Calculated properties

formula	space group	system	theory	remark	result
InGaZnO₄ in the amorphous phase	-	O atom (bonded to 1 In, 1 Ga and 1 Zn; to 1 In, 1 Ga and 2 Zn without the defect; 2.64 Å from the defect) at an O vacancy (charge 0; the missing O was bonded to 1 In, 1 Ga and 1 Zn; nearest metals Zn at 1.6 Å, Ga at 1.9 Å, In at 1.9 Å, Ga at 2.6 Å and Ga at 3.0 Å)	LAK on r²SCAN geometries	such values missed their lab check; a learned potential made the glass; the sign means little, as η is near 1	¹⁷O NMR quadrupolar coupling parameter C_Q -3.07 MHz
w-aluminum nitride	-	O at an interstitial site, charge -1, spin 1/2, about Cs symmetry, nucleus: Al with 4 N at 1.91 to 1.96 Å and 1 O at 1.95 Å, 1.91 Å from the atom with the most spin, mean of 2 alike	HSE06	this charge is never the stable one; the isotropic part lacks core polarization	aluminum-27 A-tensor principal value closest to zero -7.01 MHz; intermediate-magnitude principal value of the ²⁷Al hyperfine tensor -14.0 MHz; principal ²⁷Al hyperfine coupling of largest magnitude -14.3 MHz
β-Si₃N₄(0001) with 6.0 NH₂/nm² and 6.0 NH/nm²	-	band of the rock of NH2 bonded to Si (the lower in wavenumber of 2 such; 2 modes per cell) at the reacting site after the step N-H* + MoCl5 → N-MoCl4* + HCl, computational cell 1.5 nm² in area	r²SCAN+rVV10	such values missed their lab check in r2SCAN+rVV10; the product may have lower forms; less sure, as it couples to atoms that were held	position of the band's lowest-lying mode in the harmonic approximation 782 cm⁻¹; upper end of the band's harmonic frequency range 809 cm⁻¹
amorphous SiO₂ with 4.1 Si-CH₃ groups/nm²	-	N atom (in a molecule with no bond to the surface; bonded to 2 C) of intact adsorbed 1,2,4-triazole, adsorbed at an areal density of 0.69/nm²	HSE06 ΔSCF on r²SCAN+rVV10 geometries	not checked against measurements; one small patch, and a learned potential made the glass	core-level N 1s binding-energy shift (relative to N bonded to 2 C in gaseous triazole) -1.59 eV
a free-standing (101) film of 8 cation layers cut from polar orthorhombic (Pca21) Hf0.5Zr0.5O2	-	polar axis c, Hf and Zr in alternate planes, at -1.5% biaxial strain, with 1 × (OH⁻ added on the positive face and H⁺ added on the negative face) per 36 Å² cell	PBEsol on r²SCAN+rVV10 geometries	not checked against measurements; rough, as the bare film leaves this phase	E(products) − E(reactants) per pair of charges put on the faces when the bare slab takes up H₂O -3.083 eV
AlOs	Pm3̄m	-	r²SCAN with spin–orbit coupling	not checked against measurements	G/A (ballistic) across (001) 1.20 ×10¹⁵ S/m²; G/A (ballistic) across (110) 1.24 ×10¹⁵ S/m²; G/A (ballistic) across (111) 1.24 ×10¹⁵ S/m²; mean ballistic G/A, averaged over all planes 1.23 ×10¹⁵ S/m²
gaseous AlMe2(NHtBu)	-	name: (tert-butylamido)dimethylaluminium	ωB97X-D3(BJ)	-	q_Hirshfeld(Al) 0.56 e; Hirshfeld partial charge on each Me ligand -0.19 e; Hirshfeld charge on the tert-butylamido ligand -0.17 e
gadolinium-doped wurtzite GaN (33.3% of cation sites)	-	(0001) layer biaxially strained by -1%, one Ga₃₂Gd₁₆N₄₈ quasirandom cell, no configurational averaging	LDA	not checked against measurements	lattice parameter a 3.339 Å; c-axis lattice parameter 5.355 Å
amorphous In-Ga oxide (In:Ga = 1:1)	-	O atom (bonded to 2 In and 2 Ga; 2.85 Å from the defect) at an O vacancy (charge +2; the missing O was bonded to 2 In and 1 Ga; nearest metals In at 2.2 Å, In at 2.4 Å, Ga at 2.8 Å, Ga at 3.1 Å and Ga at 3.4 Å)	r²SCAN	such values missed their lab check; a learned potential made the glass; includes a lasting rearrangement of the glass	¹⁷O NMR quadrupolar coupling parameter C_Q 3.69 MHz; η_Q 0.27
reaction Co(CO)(NO)(PF₃)(g) + e⁻ → Co(NO)(PF₃)(g) + CO⁺(g) + 2e⁻	-	-	B2GP-PLYP-D3(BJ)//ωB97X-D3(BJ)	not checked against measurements	reaction threshold energy from thermochemistry at 0 K 15.62 eV
gas-phase dissociative electron attachment e⁻ + Zr(MeCp)2(OMe) → Zr(MeCp)2 + OCH3⁻	-	-	r²SCAN-D4//ωB97X-D3(BJ)	not checked against measurements	reaction threshold energy from thermochemistry at 0 K 3.24 eV
wurtzite zinc oxide	P6₃mc	Cu substituting for Zn neighboring a missing O atom, most stable configuration of each charge state	r²SCAN	not checked against measurements	lowest eigenvalue of the elastic dipole tensor in charge state -1, with the Fermi level at the VBM (positive for lattice expansion) -13.8 eV; second-largest principal value of the elastic dipole tensor P_ij at q = -1 with the Fermi level at the valence band edge (positive sign for expansion) -12.0 eV; maximum principal elastic dipole, charge -1, E_F − E_VBM = 0 (positive for expansion) -10.2 eV
gaseous tetrakis(ethylmethylamido)tin (Sn(NEtMe)4)	-	Sn atom (bonded to 4 N), molecule in vacuo	PBEsol ΔSCF on r²SCAN+rVV10 geometries	-	core-level Sn 3d5/2 binding-energy shift (relative to Sn bonded to 4 C in gaseous SnMe4) 0.06 eV
I	Immm	r2SCAN structure, axes a < b < c	r²SCAN + Boltzmann transport with a constant mean free path	not checked against measurements; without dispersion, so weakly bound layers or chains may lie too far apart; the lattice has imaginary phonons at 295 K in one or more functionals	orbital magnetoresistance with the field perpendicular to the current (three-axis average, field × mean free path = 100 T nm) 0.12 %; orbital magnetoresistance with the field perpendicular to the current (three-axis average, field × mean free path = 1000 T nm) 8.9 %; orbital Δρ_∥/ρ_0 averaged over three axes at Bℓ = 100 T·nm 0.11 %; orbital Δρ_∥/ρ_0 averaged over three axes at Bℓ = 1000 T·nm 6.5 %
SiO₂ on Si₀.₇₅Ge₀.₂₅(001) pseudomorphic to Si	-	Si dangling bond (backed by two Si and one Ge, a model of the Pb1 centre) near the interface, 1.0 Å into the Si0.75Ge0.25 from interface 1, total charge 0, reaction: Si-H + H2O → Si-OH + H2	HISS + transition-state theory with a kT/h prefactor	one path at one site in one model; the products have a lower arrangement; not checked against measurements	log10(k_rev/s⁻¹) with zero-point energy correction at 125 °C -7.9; log10(k_rev/s⁻¹) with zero-point energy correction at 400 °C 0.8
sinoite (disilicon dinitride oxide)	-	Mn substituting for Si	HSE06	less sure for a partly filled d or f shell; the host's gap may be too narrow; this method missed its lab check	(+1/0) defect level above the top of the valence band 1.02 eV; (+1/0) defect level below the bottom of the conduction band 5.57 eV; (0/-1) defect level above the top of the valence band 2.13 eV; (0/-1) defect level below the bottom of the conduction band 4.46 eV; (-1/-2) defect level above the top of the valence band 3.81 eV; (-1/-2) defect level below the bottom of the conduction band 2.78 eV
elementary step Mo(CH₃NCH₂)* + * → Mo* + CH₃NCH₂* on Mo(111)	-	-	RPBE//rev-vdW-DF2	-	barrier height from the adsorbed reactant to the transition state 0.52 eV
Mo(CO)₆ on monoclinic HfO₂(001) after fluorination to 7.6 bridging F per square nanometre	-	molecular adsorption, coverage 0.95 nm⁻²	HSE06-D3//r²SCAN+rVV10	not checked against measurements; one of several forms of this termination; the surface is metastable, as it has a lower form	E_slab+ads − E_slab − E_ads,free -1.01 eV
CuSr	P6₃/mmc	relaxed using the r2SCAN functional	PBEsol	without dispersion, so weakly bound layers or chains may lie too far apart	resistivity–mean free path product for transport along a, constant-λ approximation 21.6 ×10⁻¹⁶ Ω m²; resistivity–mean free path product for transport along c, constant-λ approximation 18.6 ×10⁻¹⁶ Ω m²; constant-mean-free-path ρλ (harmonic mean over the three principal axes) 20.5 ×10⁻¹⁶ Ω m²
gaseous N,N'-dimethyl-2,4-pentanediimine (enamine) (Hnacnac)	-	C atom (bonded to 3 H and N; C-N 1.45 Å), molecule in vacuo	r²SCAN on r²SCAN+rVV10 geometries	-	net Bader charge of the carbon atom in the ground state 0.38 e; Bader charge on C in the core-hole state, including the charge of the hole -0.77 e
gaseous SiCl2(OSiH3)	-	name: dichloro(siloxo)silicon	ωB97M-V//ωB97X-D3(BJ)	-	cation relaxation energy (E_relaxed − E_neutral geometry) -1.57 eV; energy change on structural relaxation of the anion after vertical electron attachment -1.14 eV
gaseous SiMe2(SH)	-	name: dimethyl(sulfanyl)silicon	ωB97X-D3(BJ)	-	r(Si-C) (center to ligand) 1.876 Å; Si–S interatomic distance 2.143 Å; carbon–silicon–carbon angle 111 deg; smallest angle between Si–C and Si–S bonds at the same Si atom 105 deg; largest ∠C–Si–S 111 deg
wurtzite CoO(0001) with 5.7 bridging OH per nm² (a model of cobalt's native oxide)	-	H2O adsorbed on a full inhibitor layer of acetylacetone (enol) (bound by Hacac + OH* → C5H7O2* + H2O; 2.8 per nm²), 1.40 nm² cell	HSE06-D3(BJ)//r²SCAN+rVV10	r2SCAN+rVV10 missed its lab check on layers' densities and losses; includes a rearrangement of the surface	adsorption energy of the intact molecule, negative when bound -0.92 eV
Cu (copper)	Fm3̄m	O_i–P_Cu defect pair, separated by 3.98 Å, 1 host atom adjacent to both, 6 Cu around O, 108-site supercell	PBEsol on rescaled r²SCAN geometries	not checked against measurements; may not be converged with the k-mesh	E_bind (> 0 attractive, < 0 repulsive) -0.006 eV
wurtzite-structure ZnO containing 8.33 at.% sodium and 8.33 at.% aluminum relative to total cations	-	zero external stress, random alloy modelled by one Zn₄₀Na₄Al₄O₄₈ SQS, no domain walls	r²SCAN	not checked against measurements	piezoelectric modulus e33 1.24 C/m2; piezoelectric modulus e31 -0.54 C/m2; piezoelectric modulus e15 -0.45 C/m2; e31,eff of a substrate-clamped thin film -1.20 C/m2
bare C54-TiSi2(001)	-	N atom (in N2; bonded to N, and to Ti of the surface) of reacted N2O (split into N2 (on Ti) and O (on Si and Ti)), coverage 0.64 per nm²	r²SCAN on r²SCAN+rVV10 geometries	the thin slab distorts; the surface is metastable, as it has a lower form; other products may be lower	net Bader charge of the nitrogen atom in the ground state -0.47 e; Bader charge on N in the core-hole state, including the charge of the hole -0.87 e; change in adsorbate Bader electron population from the ground state to the core-hole state (overestimates electron transfer) 1.02
a-Al₂O₃ slab with 7.2 surface OH per nm²	-	reaction O-[C3H9Si]* + GaCl3 → O-GaCl2* + [C3H9Si]Cl at a full inhibitor layer of (dimethylamino)trimethylsilane (bound by SiMe3(NMe2) + H* → SiC3H9* + C2H7N; 2.7 per nm²), A = 1.11 nm², P = 10 Pa	transition-state theory on rev-vdW-DF2//r²SCAN+rVV10	not checked against measurements; one patch of a glass that a learned potential made; the slab has a lower form; with estimated vibrations	decadic logarithm of the rate coefficient in s⁻¹ for reaction out of the adsorbed state at 250 °C -1.5
sublimation reaction 2 WSF₄(s) → W₂F₈S₂(g)	-	chain structure, space group Pca21, 8 formula units per primitive cell	r²SCAN-D4//rev-vdW-DF2	the same calculation in rev-vdW-DF2 missed its lab check on differences between like compounds	vibrationless sublimation energy Δ_subE at 0 K 95.4 kJ mol⁻¹; heat of sublimation at 298 K 90.8 kJ mol⁻¹
SiC (silicon carbide)	F4̄3m	(111) slab, relaxed 1×1 slab, thickness 20.1 Å, interlayer spacing at the cut 1.89 Å, one side Si-terminated and the other C-terminated	r²SCAN	may depend on the slab's thickness; may be a surface state	IP (Si termination) 5.33 eV; IP (C termination) 4.94 eV
Br/Si(100), coverage 3.4 Br nm⁻², adsorbed on the clean p(2×2) buckled-dimer reconstruction	-	reaction Br(g) → Br(surface), periodic surface cell, 1.18 nm² in area	rev-vdW-DF2//r²SCAN+rVV10	r2SCAN+rVV10 missed its lab check on metals	cumulative average reaction energy up to this coverage, starting from zero -3.50 eV
gaseous PtO(OH)2	-	name: dihydroxooxoplatinum	ωB97M-V//ωB97X-D3(BJ)	-	platinum 5d content of the orbital containing the added electron in the relaxed negative ion 40 %; oxygen 2p content of the orbital containing the added electron in the relaxed negative ion 31 %; platinum 6s content of the orbital containing the added electron in the relaxed negative ion 24 %; excess-electron orbital RMS radius (optimised anion) 1.6 Å
Rh	Fm-3m	step along [010] on the (100) surface, unreconstructed, one layer high, from the vicinal (701) surface with terraces 13.2 Å wide	LDA on rescaled PBEsol geometries	such dipoles came out smaller than the few measured ones	step dipole moment per repeat unit (positive when it reduces the work function) 0.234 D